zinc-blende gallium monoarsenide, H interstitial defect complexed with a Ga vacancy defect, -2 charge state, C_3v configuration by DFT (r2SCAN) -> defect bond length d_H-As from a single-k-point calculation in the 64-site supercell 1.510 Å, net integrated spin magnetization 0 μ_B